Computed values

otherwise hydrogen-covered (000-1) face of 4H-SiC with bilayer steps, reaction SiCl3CH3(g) → SiCl2CH3* + Cl* (dissociative adsorption; SiCl2CH3 goes to the C atom and Cl to the Si atom) at an atom of a step's edge and the lower terrace's nearest (bare Si and bare C), in-plane supercell area 2.62 nm² by RPBE//r²SCAN+rVV10 (remark: r2SCAN+rVV10 missed its lab check on barriers) → energy barrier measured from the adsorbed state 0.97 eV, transition-state energy relative to the separated reactants 1.11 eV, reverse barrier 0.40 eV, maximum uphill energy along the reaction pathway, from any state to any later one 1.11 eV
Rh(EtCp)(chd) adsorbed on Rh(211), chd: 1,3-cyclohexadiene by rev-vdW-DF2 (remark: this method missed its lab check on binding energies) → harmonic Gibbs free energy of adsorption at 10 Pa and 200 °C -2.29 eV, harmonic Gibbs free energy of adsorption at 10 Pa and 300 °C -1.99 eV, harmonic Gibbs free energy of adsorption at 10 Pa and 400 °C -1.69 eV
amorphous Al2O3 surface with an OH density of 7.2 nm⁻², reaction Mo(CO)6 → Mo(CO)5* + CO at a full inhibitor layer of (dimethylamino)dimethyl(octyl)silane (bound by SiMe2(nOct)(NMe2) + H* → SiC10H23* + C2H7N; 2.7 per nm²), less one molecule per cell,, A = 1.11 nm², P = 10 Pa by transition-state theory on optB88-vdW//r²SCAN+rVV10 (remark: not checked against measurements; an unconfirmed saddle; one patch of a glass that a learned potential made; the separated products may be too high; the slab has a lower form; with estimated vibrations) → log10(r_net / s⁻¹) per site at 150 °C, competing reactions neglected -13.8, log10(r_net / s⁻¹) per site at 250 °C, competing reactions neglected -11.3, log10(r_net / s⁻¹) per site at 350 °C, competing reactions neglected -9.5
InGaZnO4 in a low-density amorphous state at 5.53 g/cm³, In atom (bonded to 6 O at 2.05 to 2.37 Å), sample 7, generated by quenching, no defect introduced by HSE06 on r²SCAN geometries (remark: such values missed their lab check, which had only other elements; a learned potential made the glass) → ¹¹⁵In quadrupolar coupling constant C_Q 256 MHz